{"formula": "lead(111) in contact with TiO2-terminated strontium titanate (001)", "xc": "r2SCAN+rVV10", "vertical distance across the interface [Å]": 2.76}
{"formula": "Au(001) on BaO-ended BaZrO3(001) (cubic perovskite structure)", "xc": "r2SCAN+rVV10", "vertical distance across the interface [Å]": 2.67}
{"formula": "zinc(0001) in contact with disilicon dinitride oxide (110)", "xc": "r2SCAN+rVV10", "vertical distance across the interface [Å]": 2.15}
{"formula": "aluminum(001) in contact with rutile-type titanium dioxide (101)", "xc": "r2SCAN+rVV10", "vertical distance across the interface [Å]": 1.25}
{"formula": "sodium(110) in contact with magnesium oxide (001)", "xc": "r2SCAN+rVV10", "vertical distance across the interface [Å]": 2.98}
{"formula": "NiAl(110) on TiSi2(010) (C49 structure)", "xc": "r2SCAN+rVV10", "vertical distance across the interface [Å]": 1.71}
{"formula": "rhodium(001) in contact with hafnium disilicide (101)", "xc": "r2SCAN+rVV10", "vertical distance across the interface [Å]": 1.37}
{"formula": "platinum(111) in contact with hafnium silicate (101)", "xc": "r2SCAN+rVV10", "vertical distance across the interface [Å]": 2.36}
{"formula": "cobalt aluminide (110) in contact with aluminum nitride (11−20)", "xc": "r2SCAN+rVV10", "vertical distance across the interface [Å]": 1.91}
{"formula": "calcium(001) in contact with hafnium silicate (100)", "xc": "r2SCAN+rVV10", "vertical distance across the interface [Å]": 1.47}
{"formula": "Sn(100) on Mo2C(101) (ζ-Fe2N structure)", "xc": "r2SCAN+rVV10", "vertical distance across the interface [Å]": 1.87}
{"formula": "Tl(0001) on LaAlO3(10−10) (rhombohedral perovskite structure)", "xc": "r2SCAN+rVV10", "vertical distance across the interface [Å]": 2.23}
{"formula": "lead(001) in contact with tin dioxide (101)", "xc": "r2SCAN+rVV10", "vertical distance across the interface [Å]": 2.06}
{"formula": "niobium(110) in contact with C-terminated tungsten carbide (0001)", "xc": "r2SCAN+rVV10", "vertical distance across the interface [Å]": 1.45}
{"formula": "copper(001) in contact with hafnium carbide (110)", "xc": "r2SCAN+rVV10", "vertical distance across the interface [Å]": 1.89}
{"formula": "vanadium(110) in contact with lanthanum aluminate (10−14)", "xc": "r2SCAN+rVV10", "vertical distance across the interface [Å]": 1.41}
{"formula": "gold(111) in contact with Ca-terminated calcium stannate (010)", "xc": "r2SCAN+rVV10", "vertical distance across the interface [Å]": 2.63}
{"formula": "Mo(110) on VC(110) (rock salt structure)", "xc": "r2SCAN+rVV10", "vertical distance across the interface [Å]": 1.59}
{"formula": "platinum(111) in contact with N-terminated ditantalum nitride (11−21)", "xc": "r2SCAN+rVV10", "vertical distance across the interface [Å]": 1.73}
{"formula": "ruthenium(0001) in contact with magnesium carbonate (10−14)", "xc": "r2SCAN+rVV10", "vertical distance across the interface [Å]": 2.30}
{"formula": "Pd(111) on ZnWO4(010) (wolframite structure)", "xc": "r2SCAN+rVV10", "vertical distance across the interface [Å]": 2.09}
{"formula": "zirconium(0001) in contact with yttrium fluoride (010)", "xc": "r2SCAN+rVV10", "vertical distance across the interface [Å]": 1.31}
{"formula": "hafnium(0001) in contact with barium fluoride (111)", "xc": "r2SCAN+rVV10", "vertical distance across the interface [Å]": 1.88}
{"formula": "molybdenum(110) in contact with baddeleyite-type hafnium oxide (111)", "xc": "r2SCAN+rVV10", "vertical distance across the interface [Å]": 1.49}